First-principles data

appearance of Cl⁺ from gaseous MoCl(CO)3 under electron impact (co-products: Mo(CO)3 + 2 e⁻) / B2GP-PLYP-D3(BJ)//ωB97X-D3(BJ) (remark: not checked against measurements) / thermochemical threshold energy at 0 K 16.40 eV